DFT results

According to PBEsol, MnFe4Co2Pt (space group #139) (using the MnFe4Co2Ni cell parameters) (remark: doubtful) has a MAE per atom (> 0 for easy axis) of -0.005 meV atom⁻¹ and a K_MCA (> 0 for an easy axis) of -0.074 MJ/m³.
According to LDA, HfZrIr2Co2In2 (space group #115) (ε_biax = -1.6% in the (001) plane) (remark: doubtful) has a MAE per atom (> 0 for easy axis) of -0.028 meV atom⁻¹, a K_MCA (> 0 for an easy axis) of -0.290 MJ/m³, an orbital magnetic moment of the most magnetic element of 0.014 Bohr magnetons, an energy relative to the unstrained structure of 1.232 meV atom⁻¹ and an average in-plane normal stress (+ tensile, − compressive) of -0.225 GPa.
According to LDA, Sc2FeCo3 (space group R-3m) (+1.6% biaxial strain in the (0001) plane) (remark: doubtful) has a MAE per atom (> 0 for easy axis) of -0.085 meV atom⁻¹, a K_MCA (> 0 for an easy axis) of -1.068 MJ/m³, an orbital magnetic moment of the most magnetic element of 0.037 Bohr magnetons, an energy relative to the unstrained structure of 5.796 meV atom⁻¹ and an average in-plane normal stress (+ tensile, − compressive) of 4.425 GPa.
According to PBEsol, LiMnBi (space group #129) (remark: not the ground state; doubtful) has a MAE per atom (> 0 for easy axis) of 0.808 meV atom⁻¹ and a K_MCA (> 0 for an easy axis) of 5.654 MJ/m³.
At the PBEsol level, FeCo2Ga (space group #123) (remark: doubtful) shows a MAE per atom (> 0 for easy axis) of -0.058 meV atom⁻¹ and a K_MCA (> 0 for an easy axis) of -0.825 MJ/m³.
According to LDA, Ir3PtNi2 (space group #156) (remark: doubtful) has a MAE per atom (> 0 for easy axis) of 0.029 meV atom⁻¹ and a K_MCA (> 0 for an easy axis) of 0.361 MJ/m³.
At the PBEsol level, Fe4PtNi (space group #191) (ε_biax = -2% in the (0001) plane) (remark: doubtful) shows a MAE per atom (> 0 for easy axis) of -0.397 meV atom⁻¹ and a K_MCA (> 0 for an easy axis) of -5.748 MJ/m³.
At the WC level, Y2FeAu (space group P4/mmm) (+1.5% biaxial strain in the (001) plane) (remark: doubtful: differences from other cells or methods may come from unequal k-meshes, smearings or other settings) shows a MAE per atom (> 0 for easy axis) of -0.186 meV atom⁻¹ and a K_MCA (> 0 for an easy axis) of -1.430 MJ/m³.
At the PBEsol level, YCo2As2 (space group #139) (remark: doubtful) shows a MAE per atom (> 0 for easy axis) of 0.080 meV atom⁻¹.
According to LDA, WRuCoAl (space group Pmmm) has a MAE per atom (> 0 for easy axis) of 0.206 meV atom⁻¹, a K_MCA (> 0 for an easy axis) of 2.532 MJ/m³, an orbital magnetic moment of the most magnetic element of 0.102 Bohr magnetons, a Poisson's ratio (Voigt–Reuss–Hill average) of 0.372, a polycrystalline P-wave velocity of 5.524 km s⁻¹ and a shear sound speed (polycrystalline) of 2.497 km s⁻¹.
At the PBEsol level, TiFe4Ir (space group #216) (uniaxial strain ε = -2.4% along [001]) (remark: doubtful) shows a MAE per atom (> 0 for easy axis) of 0.024 meV atom⁻¹ and a K_MCA (> 0 for an easy axis) of 0.332 MJ/m³.
According to PBEsol, Ru2CoPt4Cu (space group #123) (ε_biax = -0.5% in the (001) plane) (remark: doubtful) has a MAE per atom (> 0 for easy axis) of -0.190 meV atom⁻¹.
According to PBEsol, CoRhPt4 (space group #65) (remark: doubtful) has a MAE per atom (> 0 for easy axis) of -0.102 meV atom⁻¹ and a K_MCA (> 0 for an easy axis) of -1.152 MJ/m³.
According to PBEsol, MoCu3Co2 (space group #187) (remark: doubtful) has a MAE per atom (> 0 for easy axis) of -0.110 meV atom⁻¹ and a K_MCA (> 0 for an easy axis) of -1.468 MJ/m³.
According to WC, ScMnPt2 (space group P4/mmm) (-3.6% biaxial strain in the (001) plane) (remark: doubtful) has a MAE per atom (> 0 for easy axis) of 0.518 meV atom⁻¹.
At the PBEsol level, MnRu2Al3 (space group #123) (using the MnFe2Al3 cell parameters) (remark: doubtful) shows a MAE per atom (> 0 for easy axis) of -0.006 meV atom⁻¹ and a K_MCA (> 0 for an easy axis) of -0.084 MJ/m³.
According to PBEsol, FeIr4In3 (space group P4/mmm) (-1.2% biaxial strain in the (001) plane) (remark: doubtful) has a MAE per atom (> 0 for easy axis) of 0.465 meV atom⁻¹ and a K_MCA (> 0 for an easy axis) of 4.773 MJ/m³.
According to PBEsol, CoAu5 (space group #123) (ε_biax = +1.5% in the (001) plane) (remark: doubtful) has a MAE per atom (> 0 for easy axis) of 0.043 meV atom⁻¹ and a K_MCA (> 0 for an easy axis) of 0.432 MJ/m³.
At the PBEsol level, Pt3Ni5 (space group #123) (remark: doubtful) shows a MAE per atom (> 0 for easy axis) of 0.366 meV atom⁻¹ and a K_MCA (> 0 for an easy axis) of 4.784 MJ/m³.
According to optPBE-vdW, MgRuCo2C (space group #123) (remark: doubtful) has a MAE per atom (> 0 for easy axis) of -0.010 meV atom⁻¹, a K_MCA (> 0 for an easy axis) of -0.142 MJ/m³ and an orbital magnetic moment of the most magnetic element of 0.007 Bohr magnetons.
At the PBEsol level, CoRu2Ni (space group P4/mmm) (remark: doubtful) shows a MAE per atom (> 0 for easy axis) of -0.020 meV atom⁻¹ and a K_MCA (> 0 for an easy axis) of -0.265 MJ/m³.
At the PBEsol level, MnCuS2 (space group R-3m) (on the lattice of MnPdS2) (remark: doubtful) shows a MAE per atom (> 0 for easy axis) of -0.085 meV atom⁻¹ and a K_MCA (> 0 for an easy axis) of -0.893 MJ/m³.
According to LDA, Fe4IrCoSi2 (space group #115) (remark: doubtful) has a MAE per atom (> 0 for easy axis) of -0.091 meV atom⁻¹ and a K_MCA (> 0 for an easy axis) of -1.337 MJ/m³.
According to PBEsol, Tl2LiMnH6 (space group #164) (using the Cs2LiMnH6 cell parameters) (remark: doubtful) has a MAE per atom (> 0 for easy axis) of -0.201 meV atom⁻¹ and a K_MCA (> 0 for an easy axis) of -2.049 MJ/m³.